First-principles data

PbZn5La2 (No. 63), r2SCAN-relaxed structure, a < c < b by DFT-HSE06 => G/A (ballistic) across (111) 0.345 ×10¹⁵ S/m²
rutile-type tantalum dioxide, relaxed using the r2SCAN functional by r2SCAN+SOC (remark: the lattice has imaginary phonons at 295 K in one or more functionals) => G/A (ballistic) across (001) 0.886 ×10¹⁵ S/m², G/A (ballistic) across (100) 0.360 ×10¹⁵ S/m², G/A (ballistic) across (110) 0.369 ×10¹⁵ S/m², G/A (ballistic) across (101) 0.816 ×10¹⁵ S/m², G/A (ballistic) across (111) 0.768 ×10¹⁵ S/m²
NaAu2 (Fd-3m), r2SCAN structure by LAK => G/A (ballistic) across (001) 0.505 ×10¹⁵ S/m², G/A (ballistic) across (110) 0.502 ×10¹⁵ S/m², G/A (ballistic) across (111) 0.478 ×10¹⁵ S/m²
CaZn5 (P6/mmm), r2SCAN structure by DFT-HSE06 => G/A (ballistic) across (0001) 0.563 ×10¹⁵ S/m², G/A (ballistic) across (10-10) 0.566 ×10¹⁵ S/m², G/A (ballistic) across (11-20) 0.595 ×10¹⁵ S/m², G/A (ballistic) across (10-11) 0.656 ×10¹⁵ S/m²
PdLaAs (No. 194), relaxed using the r2SCAN functional by DFT-PBEsol => G/A (ballistic) across (0001) 0.0358 ×10¹⁵ S/m², G/A (ballistic) across (10-10) 0.0799 ×10¹⁵ S/m², G/A (ballistic) across (11-20) 0.0793 ×10¹⁵ S/m², G/A (ballistic) across (10-11) 0.0749 ×10¹⁵ S/m²
AuLa (No. 62), structure optimized with r2SCAN, axes chosen so that a > c > b by r2SCAN+SOC => G/A (ballistic) across (001) 0.250 ×10¹⁵ S/m², G/A (ballistic) across (100) 0.195 ×10¹⁵ S/m², G/A (ballistic) across (010) 0.214 ×10¹⁵ S/m², G/A (ballistic) across (110) 0.216 ×10¹⁵ S/m², G/A (ballistic) across (101) 0.241 ×10¹⁵ S/m², G/A (ballistic) across (011) 0.227 ×10¹⁵ S/m²
NiZr2P2 (No. 194), relaxed using the r2SCAN functional by DFT-HSE06 => G/A (ballistic) across (0001) 0.169 ×10¹⁵ S/m², G/A (ballistic) across (10-10) 0.175 ×10¹⁵ S/m², G/A (ballistic) across (11-20) 0.172 ×10¹⁵ S/m², G/A (ballistic) across (10-11) 0.176 ×10¹⁵ S/m²
L12 LaPb3 (Pm-3m), r2SCAN structure by DFT-r2SCAN => G/A (ballistic) across (001) 0.713 ×10¹⁵ S/m², G/A (ballistic) across (110) 0.699 ×10¹⁵ S/m², G/A (ballistic) across (111) 0.693 ×10¹⁵ S/m²
lutetium nickel borocarbide (No. 139), relaxed using the r2SCAN functional by DFT-HSE06 => G/A (ballistic) across (001) 0.694 ×10¹⁵ S/m², G/A (ballistic) across (100) 0.755 ×10¹⁵ S/m², G/A (ballistic) across (110) 0.821 ×10¹⁵ S/m², G/A (ballistic) across (101) 0.760 ×10¹⁵ S/m², G/A (ballistic) across (111) 0.810 ×10¹⁵ S/m²
Pt2Al3 (P-3m1) by DFT-PBEsol (remark: not checked against measurements) => G/A (ballistic) across (0001) 0.330 ×10¹⁵ S/m², G/A (ballistic) across (10-10) 0.486 ×10¹⁵ S/m², G/A (ballistic) across (11-20) 0.488 ×10¹⁵ S/m², G/A (ballistic) across (10-11) 0.445 ×10¹⁵ S/m², mean ballistic G/A, averaged over all planes 0.440 ×10¹⁵ S/m²
La4As3 (I-43d), r2SCAN structure by DFT-r2SCAN (remark: without dispersion, so weakly bound layers or chains may lie too far apart) => G/A (ballistic) across (001) 0.331 ×10¹⁵ S/m², G/A (ballistic) across (110) 0.323 ×10¹⁵ S/m², G/A (ballistic) across (111) 0.325 ×10¹⁵ S/m²
LaPdSn2 (Cmcm), r2SCAN structure, axes a < c < b by DFT-PBEsol => G/A (ballistic) across (111) 0.435 ×10¹⁵ S/m²